[harmonic transition-state theory on rev-vdW-DF2] reaction Mo(PhEt)2* → Mo(PhEt)* + PhEt* on Mo(321) precovered with 0.6 PhEt per nm², 1.67 nm² cell, PhEt: ethylbenzene (remark: this method missed its lab check on clean surfaces' barriers; any barrier to entering the layer is left out; may be too fast, as any rise to the separated fragments isn't counted): log10 of the reactive uptake coefficient at 300 °C, excluding site blocking by the layer = 0.0